DFT results

HSE06 hybrid DFT predicts that the (11-20) rhombohedral La2Al2Se surface in R-3m (8.7 Å thick) has a work function Φ of 3.44 eV.
r2SCAN+SOC gives the (100) monoclinic InCu3Au4Sn4 surface in C2/m (13.2 Å thick) a work function Φ of 4.52 eV.
optPBE-vdW predicts that the (100) surface of Lu2Ni2In in P4/mbm (10.8 Å film) has a work function Φ of 3.42 eV.
rMS-RPBEl predicts that the (100) tetragonal Y2Pd2Au surface in P4/mbm (7.4 Å thick) has a work function Φ of 3.05 eV.